When a single Fe adatom at a close-packed step of fcc Co(100) is calculated with transition-state theory on RPBE (remark: the same calculation in r2SCAN+rVV10 missed its lab check on barriers; the prefactor is assumed, and may be tenfold off), the exchange rate per path for step descent at 25 °C is 1.1 s⁻¹, the exchange rate per path for step descent at 100 °C is 350 s⁻¹, the exchange rate per path for step descent at 250 °C is 250000 s⁻¹ and the exchange rate per path for step descent at 400 °C is 9.5e+06 s⁻¹.
When a Rh monomer at a close-packed step on Au(100) is calculated with transition-state theory on PBEsol with r2SCAN+rVV10's prefactor (remark: the same calculation in r2SCAN+rVV10 missed its lab check on barriers; a lower route may have been missed; the adatom is metastable, as it's lower once it enters or rearranges the surface; functionals disagree on its spin; the prefactor is assumed, and may be tenfold off), the exchange rate per path for step descent at 25 °C is 140000 s⁻¹, the exchange rate per path for step descent at 100 °C is 4.5e+06 s⁻¹, the exchange rate per path for step descent at 250 °C is 2.3e+08 s⁻¹ and the exchange rate per path for step descent at 400 °C is 2e+09 s⁻¹.